DFT results

Task: estimate the TASK result for Sn replacing Ga, plus added H, near the interface of an amorphous HfO2 layer on amorphous InGa3Zn2O8 (in the amorphous InGa3Zn2O8, 1.2 Å away from interface 1) (remark: one site in one model; shallow levels aren't counted; includes a wider rearrangement of the stack).
Answer: Fermi-level-independent charge state in the band gap of amorphous InGa3Zn2O8 2 e

Task: estimate the HISS result for interstitial-type Zn defect near the boundary of non-crystalline Al2O3 on non-crystalline InGa3Zn2O8 (4.7 Å into the amorphous InGa3Zn2O8 from interface 2, bonded to 5 O at charge +2) (remark: one site in one model; shallow levels aren't counted; includes a wider rearrangement of the stack; the defect moves or rebonds away from this site).
Answer: Fermi-level-independent charge state in the band gap of amorphous InGa3Zn2O8 2 e